- diamond cubic Si (space group Fd-3m), Bi on Si's site next to interstitial Ni, net spin 0 μB at charge +1 and 1 μB at charge 0: HSE06 (remark: the pair isn't bound at some charges; such values missed their lab check) relaxation energy (charge +1, from the geometry of charge 0) 0.02 eV, Huang Rhys factor (charge +1, from the geometry of charge 0) 0.82, effective phonon energy (charge +1, along the +1/0 configuration coordinate) 27 meV, relaxation energy (charge 0, from the geometry of charge +1) 0.02 eV, Huang Rhys factor (charge 0, from the geometry of charge +1) 0.76, effective phonon energy (charge 0, along the +1/0 configuration coordinate) 24 meV
- initially clean GaAs(110) after adsorption of 2.2 O atoms per nm², removal of one surface atom as GaO(g), 1.35 nm² cell: r2SCAN+rVV10 (remark: not checked against measurements; a rebuilt layer, which a real surface needn't reach; an upper bound) removal energy (at the easiest site found, with any ligands taken from the surface) 6.30 eV
- (101)-oriented alpha-cristobalite SiO₂ with 4.9 Q3 Si-OH surface sites per nm², band of the bend of OH bonded to Hf and Si (one mode per cell) at the reacting site before the step O-HfCl3* + tBuOH → O-HfCl2(OtBu)* + HCl (earlier: HfCl4 binds at O-H and loses Cl as HCl), 1.6 nm² cell: PBEsol (remark: not checked against measurements) infrared intensity (per cell, field normal to the surface) 82 km/mol
- monoclinic zirconium oxide (space group No. 14), F–La defect pair (F_O–La_Zr), charge +1, spin 1/2, on the O site with 3 Zr at a mean 2.09 Å, about C1 symmetry, nucleus: La with 6 O at 2.29 to 2.44 Å and 1 F at 2.32 Å, part of the defect, 2.36 Å from the atom with the most spin: PBEsol on HSE06 geometries (remark: a lower, rearranged state exists; the isotropic part lacks core polarization) isotropic ¹³⁹La hyperfine coupling a 85.1 MHz, axial ¹³⁹La hyperfine coupling b (A∥ = a + 2b) 45.4 MHz
- a-InZnO (In:Zn = 1:1), O atom (bonded to 3 In and 1 Zn; 2.54 Å from the defect) at an O vacancy holding two H (charge +2; as one H on metal and a hydroxyl; the missing O was bonded to 3 In and 1 Zn; nearest metals Zn at 1.8 Å, In at 2.2 Å, In at 2.3 Å, In at 2.8 Å and In at 3.0 Å): r²SCAN (remark: not checked against measurements; a learned potential made the glass; without the cell's charged background, about 0.2 eV higher per unit of positive charge; with the core hole its sign may differ) initial-state O 1s binding-energy shift (relative to its element's mean in the defect-free film) 0.12 eV, initial-state O 1s binding-energy shift (relative to the same atom without the defect) 0.33 eV
- O vacancy near the interfaces of HfO₂ over SiO₂ on Si(001), 4.6 Å into the amorphous HfO2 from interface 3, the second interface of SiO2 with HfO2, at a site bonded to 3 Hf, Fermi level at the VBM of Si, against O2 molecules: r²SCAN (remark: one site in one model; not checked against measurements) formation energy (charge +1) 6.55 eV, formation energy (charge 0) 6.68 eV
- 4H-carborundum, Al–vacancy defect pair (Al_Si–V_Si), on the hexagonal site of Si and the quasi-cubic site of Si, net spin 3 μB at charge -2 and 2 μB at charge -3: HISS (remark: the spin is unsure; the pair isn't bound at some charges) mass-weighted displacement ΔQ between the charge states (-2/-3) 0.82 amu^½ Å, largest displacement of an atom between the charge states (-2/-3) 0.06 Å
- zinc-blende ZnS (space group F-43m), Ba on Zn's site: DD-RSH-CAM highest stable charge 2 e, lowest stable charge 0.00 e
- SiH₃SiH₂ adsorbed on Si-terminated CoSi₂(111) precovered with 9.0 Cl per nm², 1.12 nm² cell: rev-vdW-DF2 (remark: the layer rearranges into a higher form than its reference, and a lower one may exist; an adsorbed state may be short-lived; may include a further rebuilding of the surface) net Bader charge on the adsorbate 0.10 e, work function change on adsorption -0.52 eV, highest harmonic wavenumber of the adsorbate 2202 cm-1
- one additional He atom incorporated in an amorphous Ru₅₀Ta₅₀ matrix, in one cell, at the highest saddle of the easiest endless path, with nearby atoms Ta 1.97, Ta 2.08, Ta 2.09, Ta 2.52 Å away: r²SCAN (remark: a learned potential made the glass; no mode is imaginary here, as the unstable one also moves the host) vibrational frequency of He in the fixed host (lowest of three modes) 226 cm⁻¹, vibrational frequency of He in the fixed host (middle of three modes) 437 cm⁻¹, vibrational frequency of He in the fixed host (highest of three modes) 575 cm⁻¹
- the reaction AlH(hfac)* → AlH* + hfac* on Al/Cu-terminated θ-CuAl2(101), hfac: hexafluoroacetylacetonate: harmonic transition-state theory on r2SCAN+rVV10//rev-vdW-DF2 (remark: the same calculation in rev-vdW-DF2 missed its lab check on barriers; the saddle has no imaginary mode on a rigid slab) log10 of the forward rate constant in s⁻¹ (200 °C) -1.2, log10 of the forward rate constant in s⁻¹ (300 °C) 1.4, log10 of the forward rate constant in s⁻¹ (400 °C) 3.2
- ordered Hf₀.₅Zr₀.₅O₂ (space group No. 7), N–N defect pair (N_O–N_O), polar orthorhombic phase, Hf and Zr in alternate (001) planes, charge +1, spin 1/2, on the O site with 1 Hf and 2 Zr at a mean 2.11 Å and the O site with 1 Hf and 2 Zr at a mean 2.11 Å, about C1 symmetry, nucleus: O with 2 Zr at 2.11 to 2.34 Å and 2 Hf at 2.14 to 2.16 Å, 2.53 Å from the atom with the most spin: r2SCAN on HSE06 geometries quadrupole coupling eQVzz/h of ¹⁷O -1.32 MHz, net spin on the atom (in its Voronoi cell) 0.008 electrons
- 2H-molybdenum(IV) sulfide (space group No. 194), N–P defect pair (N_S–P_S), 2H polytype, at the measured lattice, charge 0, C3v symmetry, local vibrational mode: the highest of 2, 2-fold degenerate: PBEsol (remark: the structure may be metastable in r2SCAN) harmonic wavenumber 650 cm-1
- (110)Si/SiO₂ structure, O atom (bonded to 2 Si at 1.62 to 1.68 Å with an angle of 140°; 2.7 Å from the defect's centre; 0.3 Å into the Si from the interface) at a Si vacancy (charge -2; 2.9 Å into the Si from the interface) in a stack: r2SCAN ΔSCF on HSE06 geometries (remark: atoms' shifts narrowly missed their lab check; one small model of the interface; includes this model's interface dipole) core-level O 1s binding-energy shift (relative to the mean line inside the amorphous SiO2 without the defect) -1.75 eV
- 2H-aluminium nitride, Ge–Zn defect pair (Ge_Al–Zn_Al), charge -1, spin 1/2, about C1 symmetry, nucleus: Al with 4 N at 1.89 to 1.90 Å, 5.21 Å from the atom with the most spin: DD-PBE0 on HSE06 geometries (remark: this charge is never the stable one) quadrupole coupling eQVzz/h of ²⁷Al 1.95 MHz, net spin on the atom (in its Voronoi cell) 0.004 electrons
- a-InZnO (In:Zn = 2:1), In atom (bonded to 6 O; 3.80 Å from the defect) (the higher in coupling of 2 such) at an O vacancy holding one H (charge +1; as H on metal; the missing O was bonded to 3 In; nearest metals In at 2.0 Å, In at 2.3 Å, In at 3.4 Å, In at 3.6 Å and In at 3.8 Å): r²SCAN (remark: such values missed their lab check, which had only other elements; a learned potential made the glass) quadrupole coupling C_Q of ¹¹⁵In -118 MHz, field-gradient asymmetry η 0.43